DFT results

[PET-OMat-S (machine-learned potential)] VMoS2Se2 (P-6m2), neutral molybdenum on the vanadium site, relative to the pure elements, supercell of 24 atoms (remark: doubtful: it includes the strain energy of another functional's geometry): energy of formation = 0.20 eV